Calculated properties

Q: What does SCAN give for Sn3SiGe2C6 [Cm] (remark: doubtful: it includes the strain energy of another functional's geometry)?
A: The energy of mixing from SnSiC2 and SnGeC2 in the R3m structure is -3.642 meV/atom.